GaAl3PBi3 in Cm, monoclinic by r²SCAN -> enthalpy of formation -0.11 eV atom⁻¹
AgSbAs2 in I-42d, tetragonal by MACE-MPA-0 (machine-learned potential) -> atomic volume 27.9 Å3/atom
K2InCoO4 in Cm, monoclinic by HSE -> calculated band gap 3.06 eV
PtCuNi2 in P4/mmm, tetragonal by HSE -> calculated band gap 0.00 eV